formula, space group, functional, remark, result
YbNi2As2, I4/mmm, r²SCAN, "doubtful: the average over energy may be far from the value at the Fermi level itself, and can even change the other way", D(E) averaged from about 0.2 eV below to about 0.2 eV above EF 0.854 states/eV per atom
Ga2Sb2NP3, P3m1, PBEsol, -, volume per atom 22 Å^3/atom